We ran HSE06+D3(BJ)-ATM on ZrTiN2O [Cc] (-3% biaxial strain in the (001) plane, other dimensions held) and found that its calculated band gap is 2.73 eV.

When Na3AsS4 [I-43m] is calculated with r2SCAN+D3(BJ), the calculated band gap is 1.87 eV.

When BaSr2TiCrO8 [R3m] is calculated with HSE06, the calculated band gap is 2.71 eV.

We ran PBE+D3(BJ) on Ag2Te [F-43m] and found that its calculated band gap is 0.00 eV. In the lab, Ag2Te (P21/c) shows a band gap of 0.06 eV.